Computed values

B2GP-PLYP-D3(BJ)//ωB97X-D3(BJ) gives the gas-phase dissociative electron attachment e⁻ + SiMe2(CF3) → SiMe(CF3) + CH3⁻ (remark: not checked against measurements) a thermochemical threshold energy at 0 K of 2.76 eV. transition-state theory on r2SCAN+rVV10 (no better than guessing on published processes) predicts that the initial uptake of tricarbonyl(2,3-dimethylbutadiene)ruthenium after the inhibitor acetylacetone (enol) (100 Pa; a layer with a one-molecule gap in each cell wherever it stays) on bare Ru(0001) vs. methylated a-SiO2 as a SiOCH model (2.8 nm⁻² Si-CH3, 1.4 nm⁻² OH) (precursor at 10 Pa) (remark: this method missed its lab check on sticking probabilities; first steps on ideal surfaces, not a film's selectivity; one patch of a glass that a learned potential made; the slab may have a lower form; this approach missed its lab check on selectivity; uptake on Ru(0001) may be too high; uptake on SiOCH may be too low) has a log10 of the uptake rate on Ru(0001) over that on SiOCH (150 °C) of 13.3.